First-principles data

Task: estimate the r2SCAN on HSE06 geometries result for a F–Ge defect pair (F_{i}–Ge_{Zr}) in baddeleyite (ZrO2) (charge 0, spin 1/2, about C1 symmetry, nucleus: O with 1 O at 2.07 Å and 3 Zr at 2.10 to 2.16 Å, 2.07 Å from the atom with the most spin) (remark: a lower, rearranged state exists; in a test radical the isotropic part was over 25% off the all-electron value).
Answer: Fermi contact hyperfine coupling a_iso of ¹⁷O -68.4 MHz and ¹⁷O dipolar hyperfine coupling T (A∥ = a_iso + 2T) -60.3 MHz

Task: estimate the r2SCAN on HSE06 geometries result for F on O's site next to N on O's site in hexagonal La2O3 (space group P-3m1) (charge -1, spin 1/2, on the O site with 6 La at a mean 2.73 Å and the O site with 4 La at a mean 2.39 Å, about Cs symmetry, nucleus: O with 4 La at 2.32 to 2.46 Å, 2.46 Å from the atom with the most spin, mean of 2 alike) (remark: this charge is never the stable one; the defect's images may have set the spin's place; in a test radical the isotropic part was over 25% off the all-electron value).
Answer: Fermi contact hyperfine coupling a_iso of ¹⁷O -3.96 MHz and ¹⁷O dipolar hyperfine coupling T (A∥ = a_iso + 2T) -3.41 MHz

Q: What does PBEsol on HSE06 geometries give for a W–La defect pair (W_{Hf}–La_{Zr}) in ordered Hf0.5Zr0.5O2 (space group Pc) (polar orthorhombic phase, Hf and Zr in alternate (001) planes, charge -3, spin 1, about C1 symmetry, nucleus: O with 2 Zr at 2.14 to 2.22 Å, 1 W at 2.21 Å and 1 Hf at 2.24 Å, 2.21 Å from the atom with the most spin)?
A: The Fermi contact hyperfine coupling a_iso of ¹⁷O is -2.71 MHz, the ¹⁷O dipolar hyperfine coupling T (A∥ = a_iso + 2T) is 2.08 MHz, the ¹⁷O quadrupole coupling constant is 1.29 MHz and the site spin magnetisation (Voronoi-cell integration) is 0.076 electrons.

Q: What does DD-PBE0 on HSE06 geometries give for a Ge–Ge defect pair (Ge_{Al}–Ge_{Al}) in alpha-Al2O3 (charge +1, spin 1/2, about C3 symmetry, nucleus: O with 4 Al at 1.85 to 1.98 Å, 4.14 Å from the atom with the most spin, mean of 3 alike) (remark: this charge is never the stable one)?
A: The Fermi contact hyperfine coupling a_iso of ¹⁷O is -4.19 MHz, the ¹⁷O dipolar hyperfine coupling T (A∥ = a_iso + 2T) is -0.69 MHz, the ¹⁷O quadrupole coupling constant is 2.24 MHz and the site spin magnetisation (Voronoi-cell integration) is 0.004 electrons.